Computed values

strontium vanadium oxide (SrV2O5) in Pmmn by derived from the RPA on the spins' coupling (on r2SCAN+U's orbitals) => lead of the best antiparallel order over parallel spins by the RPA 16 meV per magnetic atom
Cu2Al2Te3Se in C2 by HSE06+D3 => calculated least direct gap 2.14 eV, calculated band gap with spin-orbit coupling 1.98 eV, density 5.37 g/cm³, energy above competing phases 13 meV/atom
bismuth molybdenum oxide (Bi6MoO12) in R-3 by r2SCAN => magnetic moment 0.00 μB/atom
CaCd2O3 in Imm2 by r2SCAN+rVV10 => bulk modulus 98 GPa
V3Cr2Ga intermetallic in P-3m1, (01-12) face, spin polarization neglected by PBEsol => work function 4.79 eV
calcium titanate-type MgAl2O4 by r2SCAN => calculated band gap 6.16 eV
Fe3Ni12Zn intermetallic in P4/mmm by r2SCAN => magnetic moment 1.07 μB/atom
Zr6Rh7Al16 intermetallic in Fm-3m by r2SCAN => formation energy -0.90 eV/atom
BaSb2Se4 in P21/c by HSE06 => calculated least direct gap 1.93 eV
potassium cadmium arsenide (KCdAs) in P4/nmm, (001) face by r2SCAN+rVV10 => ionization potential 1.95 eV
hafnium aluminum silicide (Hf2AlSi) in Amm2 by the RPA on the volume (on r2SCAN's orbitals) => volume by the RPA 17.91 Å³ per atom
Ca5Sb3O in I4/mcm by r2SCAN => magnetic moment 0.00 μB/atom
calcium mercury zinc telluride (CaHgZn2Te4) in I-42m, (001) face by r2SCAN+rVV10 => surface energy 0.37 J/m2
manganese titanium sulfide (MnTi2S6) in P-3m1 by HSE06 => calculated least direct gap 1.11 eV
barium strontium oxide (BaSr2O3) in P-3m1 by r2SCAN => shear modulus 50 GPa, Young's modulus 126 GPa
β-UO2(OH)2 (001) surface by r2SCAN+rVV10 => surface energy 0.32 J/m2